{"formula": "Sr2Pd4AuGa3", "sg": "P-4m2", "case": "neutral Va_Sr defect, 30 atoms per supercell", "xc": "PBEsol", "D(E) averaged from about 0.4 eV below to about 0.4 eV above EF [states/eV per atom]": 0.440}
{"formula": "SnGe11Si4", "sg": "P1", "case": "neutral Va_Si defect (site 1 of 4), 32 atoms per supercell", "xc": "HSE06", "calculated energy separation between the highest filled and lowest empty states [eV]": 0.000}
{"formula": "Nb7Au", "sg": "P4/mmm", "xc": "LDA", "D(E) averaged from about 0.4 eV below to about 0.4 eV above EF [states/eV per atom]": 0.913}
{"formula": "Ca3PtGa3Sn2", "sg": "P31m", "case": "neutral Va_Sn defect, 27 atoms per supercell", "xc": "MS0", "D(E) averaged from about 0.4 eV below to about 0.4 eV above EF [states/eV per atom]": 0.344}
{"formula": "YSc2N3", "sg": "P4/nmm", "case": "(001) surface, 13.8 Å film", "xc": "r2SCAN", "conduction band minimum below the vacuum level [eV]": 2.34}
{"formula": "Ge3SSeTe", "sg": "Cm", "case": "(010) surface plane, 9.9 Å slab", "xc": "LDA", "E_vac − E_VBM [eV]": 4.97}
{"formula": "Pb5CdSe3Te3", "sg": "P1", "case": "Bi_Te defect (next to 1 Cd and 5 Pb), 1 in every 6 substituted", "xc": "HSE06", "calculated widest band gap in the vicinity of the Fermi level [eV]": 0.747, "calculated energy separation between the highest filled and lowest empty states [eV]": 0.000}
{"formula": "SnGe3Si", "sg": "Cm", "case": "N substituting for Ge (site 1 of 6), 1 in 18", "xc": "vdW-DF3-opt2", "remark": "doubtful: it includes the strain energy of another functional's geometry", "ΔE_sub [eV]": 1.08}
{"formula": "Mg4ZrZn5", "sg": "P4/mmm", "case": "(110) surface plane, 6.8 Å slab", "xc": "r2SCAN", "electron work function [eV]": 3.99}
{"formula": "PtTe", "sg": "R-3m", "xc": "HSE06+D3(BJ)", "D(E) averaged from about 0.4 eV below to about 0.4 eV above EF [states/eV per atom]": 0.367}
{"formula": "Rh5InAl4", "sg": "P4/mmm", "xc": "LDA", "D(E) averaged from about 0.2 eV below to about 0.2 eV above EF [states/eV per atom]": 0.282}
{"formula": "HfZrN2", "sg": "Pmmn", "xc": "HSE12", "D(E) averaged from about 0.4 eV below to about 0.4 eV above EF [states/eV per atom]": 0.184}
{"formula": "RuAl6Si2", "sg": "P31m", "case": "neutral Al_Si defect, 27 atoms per supercell", "xc": "LDA", "D(E) averaged from about 0.4 eV below to about 0.4 eV above EF [states/eV per atom]": 0.323}
{"formula": "Zr3N4", "sg": "R-3m", "case": "(11-20) surface plane, 8.5 Å slab", "xc": "HISS", "conduction band minimum below the vacuum level [eV]": 1.78}
{"formula": "BiSO", "sg": "I4/mmm", "xc": "PBEsol", "volume per atom [Å3/atom]": 18.5}
{"formula": "Zr6CuBi2", "sg": "P-62m", "xc": "MS2", "D(E) averaged from about 0.4 eV below to about 0.4 eV above EF [states/eV per atom]": 0.820}